Task: estimate the DFT-PBEsol result for MgGa2SeSTe2 in P1.
Answer: static εr 10.9